Crystal, Symmetry, Theory, Heat of formation [eV atom⁻¹], lab value
TmCrO4 (thulium chromium oxide), "I4_1/amd, No. 141", r2SCAN+U, -2.8, -
Fe2O(BO3), P21/c, r2SCAN+U, -2.0, -
LiTi4Sn3, P-6c2, PBE, -0.3, -
Ba2TiOF6, Cc, r2SCAN, -4.0, -
Zr4Ir7Ge6, Im-3m, PBE, -0.8, -
TaCo3 intermetallic, "P6_3/mmc, No. 194", r2SCAN, -0.1, -
CsHf2Se6 (cesium hafnium selenide), "Immm, No. 71", r2SCAN, -1.3, -
Mn3O4(OH)2, C2, r2SCAN+U, -1.7, -
TaMnB4 (tantalum manganese boride), "P6/mmm, No. 191", r2SCAN, -0.5, -
Mg(OH)2·H2O, P1, rev-vdW-DF2, -1.5, -
Na2CuP (sodium copper phosphide), "P6_3/mmc, No. 194", r2SCAN+rVV10, -0.3, -
VS2Br2, C2/m, r2SCAN+rVV10, -0.8, -
K2Ag2ZrTe4 (potassium silver zirconium telluride), "C222, No. 21", HSE06, -0.9, -
Ta3SBr7, "Cm, No. 8", r2SCAN+rVV10, -1.1, -
MgH(BH4), "P6_1, No. 169", r2SCAN, -0.2, -
KAuO2 (potassium gold oxide), "Cmcm, No. 63", PBE, -0.8, -
CeOs2Ir2B4 (cerium osmium iridium boride), "P4_2, No. 77", PBE, -0.5, -
NaCaBN2, "Cmcm, No. 63", r2SCAN, -1.1, -
Zr2TiPb intermetallic, "Fm-3m, No. 225", PBE, 0.0, -
LiAuI4, P21/c, optB86b-vdW, -0.4, -
Co5Be2B (cobalt beryllium boride), "I4/mmm, No. 139", r2SCAN, 0.0, -
LuAgSe2 (lutetium silver selenide), "P2_12_12_1, No. 19", r2SCAN, -1.4, -
Rb2ZrBr4Cl2, "I4/mmm, No. 139", r2SCAN+rVV10, -2.0, -
Ca(H2PO4)2·H2O, P-1, r2SCAN+rVV10, -1.9, "formation enthalpy -3409.7 kJ/mol for Ca(H2PO4)2(H2O), or -1.9633 eV/atom (single crystal, 298 K)"